We ran r2SCAN+rVV10 on initially bare TiN(100), after adsorbing 11.2 S per nm² (0.71 nm² cell) (remark: a rebuilt layer, which a real surface needn't reach; from a provisional projection) and found that its average Ti-N back-bond ICOHP before surface modification (bonds that stay intact, surface Ti that receives 3 added S) is -3.39 eV and its average Ti-N back-bond ICOHP after surface modification (unbroken bonds, surface Ti with 3 added S) is -3.60 eV.